First-principles data

Ga-Zn-O in the amorphous phase (Ga:Zn at. ratio 5:1), Ga atom (bonded to 5 O; to 6 O without the defect; 3.31 Å from the defect) at an O vacancy with one H 2.1 Å away (charge -1; as H on metal; the missing O was bonded to 3 Ga; the metals nearest to the vacant site are Ga at 1.5 Å, Ga at 1.6 Å, Ga at 2.1 Å, Ga at 3.2 Å and Zn at 3.3 Å)
functional: r²SCAN
remark: not checked against measurements; a learned potential made the glass; metals trap two of the electrons; without the cell's charged background, about 0.2 eV higher per unit of positive charge; with the core hole its sign may differ
initial-state Ga 1s core-level shift (CLS) from the mean Ga binding energy in the defect-free film: -0.50 eV
initial-state Ga 1s core-level binding energy shift relative to the same atom in the defect-free structure: -0.16 eV